Within GW (G₀W₀@r2SCAN), Rb2H2S (space group C2/c, #15) (with the lattice vectors of K2H2S) is found to have a calculated smallest direct gap of 5.825 eV. Within hybrid DFT (HSE06), Ta2Mn (space group I4/mmm, #139) is found to have a formation energy of 0.25 eV per atom. BTeF (space group Amm2, #38) was studied in PBEsol+D3(BJ) (remark: doubtful: it relaxed to a cell whose proportions differ from the given one's by over 8%), where its electron effective mass equals 0.47 electron masses. BaCoNiAs2 (space group I-4m2, #119) (with the lattice vectors of BaCoNiP2) was studied in DFT (r2SCAN), where its density of states within about 0.2 eV of the Fermi level equals 0.573 states/eV per atom, its spin polarisation near the Fermi level equals 10.61 % and its largest spin moment on one atom equals 1.123 μB. Ba2AgCuSb2 (space group P-6m2, #187) was studied in MACE-MPA-0 (machine-learned potential) (remark: without LO-TO splitting), where its highest zone-center phonon equals 152 cm⁻¹. InPO2S2 (space group P1, #1) (with the lattice vectors of GaPO2S2) was studied in DFT (r2SCAN), where its calculated band gap equals 2.79 eV. In2AlGaB2N6 (space group P1) (at 4.5 GPa) was studied in DFT (LDA), where its volume equals 10.5 Å³ per atom. Within DFT (r2SCAN), ScTiB4 (space group P6/mmm, #191) (2/2 superlattice) is found to have a density of 4.074 g/cm³, a mean distance to the nearest neighbour of 2.000 Å, a lattice constant a of 3.076 Å, a lattice constant c of 13.53 Å, a mean distance from Ti to its 12 nearest neighbours of 2.391 Å and a mean distance from Sc to its 12 nearest neighbours of 2.516 Å. Within revM11, In3GaN2As2 (space group Cm, #8) (-0.5% (010) biaxial strain) is found to have a calculated smallest direct gap of 4.309 eV. alpha-lithium nitridoborate (at a pressure of 5 GPa) was studied in DFT (LDA) (remark: without LO-TO splitting), where its highest zone-center phonon equals 1772 cm⁻¹. Ba2Ca2SiGeO8 (space group Pm, #6) was studied in r2SCAN+rVV10 (remark: doubtful: it includes the strain energy of another functional's geometry), where its formation energy equals -3.05 eV per atom. Within DFT (LDA), InAlPSb (space group P2221) is found to have a lowest optical phonon at the zone centre (negative if imaginary) of 48.20 cm⁻¹. Cd7S4Te3 (space group R3m, #160) was studied in HISS, where its calculated band gap equals 0.93 eV. Within DFT (r2SCAN), CdBe3S3Se (space group Pmm2, #25) (-3% [100] uniaxial strain) (remark: without LO-TO splitting) is found to have a highest zone-center phonon of 629 cm⁻¹. Within MS-B86bl, MgZr6Sn (space group P-6m2) is found to have a volume of 22.4 Å³ per atom. CsSbTe2 (space group R3m, #160) was studied in DFT-PBEsol, where its shear modulus (Hill average) equals 14.51 GPa, its Young's modulus (Hill average) equals 37.11 GPa, its elastic constant C11 equals 43.02 GPa, its elastic constant C12 equals 17.48 GPa and its elastic constant C13 equals 20.12 GPa.